Calculated properties

## Nb4AuSnB2 (P-6m2, hexagonal)
DFT-r2SCAN results
ΔHf: -0.43 eV atom⁻¹